Simulation summary

formula & symmetry & theory & shear modulus [GPa] & Young's modulus [GPa] \\
\hline
GaNb2O5 & P2_1/m, No. 11 & r2SCAN meta-GGA & 17 & 47 \\
Hf3Si3As2Te & C2/m & r2SCAN meta-GGA & 79 & 195 \\
Nb2Mo2O11 & P2_1/c, No. 14 & r2SCAN meta-GGA & 55 & 144 \\
Pt2NiGa & Fmmm, No. 69 & r2SCAN meta-GGA & 70 & 190 \\